First-principles data

Cu_4 on O-terminated TiN(111), O filling every site of the next N layer, minimum-energy configuration found, non-reacted with the surface by PBEsol (remark: the same calculation in r2SCAN+rVV10 missed its lab check; an idealized termination) -> energy released per atom when isolated adatoms aggregate into the cluster (positive if exothermic) 0.58 eV, adatom detachment energy (one atom, final state an isolated adatom) 0.98 eV, formation energy per atom relative to the bulk metal 1.49 eV, E<sub>bind</sub> per atom, free-atom reference (positive = stable) 2.58 eV, E_2 + E_2 − E<sub>N</sub> (adsorbed clusters, N the total number of atoms) 2.69 eV